Simulation summary

When the (100) surface of beta-BiFeO$_3$ is calculated with r2SCAN+U+rVV10 (remark: about 0.4 eV less on a face of like energy), the EA (semi-local DFT) is 3.79 eV and the ionisation potential from a semi-local functional is 6.00 eV. When the (10-12) surface of SmCrTeO6 (space group P-31c) is calculated with r2SCAN+U+rVV10 (remark: 4f levels left out), the EA (semi-local DFT) is 3.46 eV and the ionisation potential from a semi-local functional is 6.64 eV. When the (0001) surface of Tl2Mg(CO3)2 (space group R-3) is calculated with r2SCAN+rVV10, the EA (semi-local DFT) is 2.18 eV and the ionisation potential from a semi-local functional is 5.05 eV. When the (311) surface of ordered Ge$_{0.125}$Si$_{0.875}$ (space group P$\bar{4}$3m, No. 215) is calculated with r2SCAN+rVV10, the EA (semi-local DFT) is 4.42 eV and the ionisation potential from a semi-local functional is 4.95 eV. When the (10-10) surface of Ca2Mg(CO3)3 (space group P31c) is calculated with r2SCAN+rVV10, the EA (semi-local DFT) is 0.83 eV and the ionisation potential from a semi-local functional is 6.16 eV. When the (131) surface of CaMg5O6 (space group C2/m) is calculated with r2SCAN meta-GGA, the EA (semi-local DFT) is -0.33 eV and the ionisation potential from a semi-local functional is 5.04 eV. When the (110) surface of As$_2$O$_7$Sr$_2$ (space group C2/m, No. 12) is calculated with r2SCAN meta-GGA, the EA (semi-local DFT) is 1.85 eV and the ionisation potential from a semi-local functional is 6.17 eV. When the (11$\bar{2}$0) surface of Mn$_3$O$_6$W (space group R$\bar{3}$, No. 148) is calculated with r2SCAN+rVV10 (remark: about 0.8 eV less on a face of like energy), the EA (semi-local DFT) is 3.35 eV and the ionisation potential from a semi-local functional is 4.70 eV. When the (100) surface of AgAlSnTe$_4$ (space group I$\bar{4}$, No. 82) is calculated with r2SCAN+rVV10, the EA (semi-local DFT) is 4.15 eV and the ionisation potential from a semi-local functional is 4.94 eV. When the (20-1) surface of SiO2 (space group Cm) is calculated with r2SCAN+rVV10 (remark: from the mean of two faces 0.6 eV apart), the EA (semi-local DFT) is 2.73 eV and the ionisation potential from a semi-local functional is 9.03 eV. Experiment gives SiO2 (amorphous) an electron affinity of 0.9 eV (298 K) and an ionisation energy of 9.4 eV. When the (110) surface of CdZn3Te4 (space group P-43m) is calculated with r2SCAN+rVV10, the EA (semi-local DFT) is 3.85 eV and the ionisation potential from a semi-local functional is 5.42 eV. We ran r2SCAN+rVV10 on the (110) surface of BrCd$_2$Sb$_3$ (space group C2/c, No. 15) and found that its EA (semi-local DFT) is 3.92 eV and its ionisation potential from a semi-local functional is 4.99 eV. We ran r2SCAN+rVV10 on the (110) surface of M-LiO$_8$Ta$_3$ (remark: edges about 1.3 eV higher on a face of like energy) and found that its EA (semi-local DFT) is 5.42 eV and its ionisation potential from a semi-local functional is 9.35 eV. When the (001) surface of Ca$_3$Se$_4$Sn (space group P4/mmm, No. 123) is calculated with r2SCAN+rVV10 (remark: from the mean of two faces 1.2 eV apart; about 0.5 eV less on a face of like energy), the EA (semi-local DFT) is 3.37 eV and the ionisation potential from a semi-local functional is 3.86 eV. We ran r2SCAN+rVV10 on the (010) surface of AlO$_4$Ta (space group Pbcn, No. 60) (remark: about 1.0 eV more on a face of like energy) and found that its EA (semi-local DFT) is 3.27 eV and its ionisation potential from a semi-local functional is 7.18 eV. We ran r2SCAN+rVV10 on the (100) surface of CaO$_4$Sc$_2$ (space group Fd$\bar{3}$m, No. 227) and found that its EA (semi-local DFT) is 1.32 eV and its ionisation potential from a semi-local functional is 5.63 eV.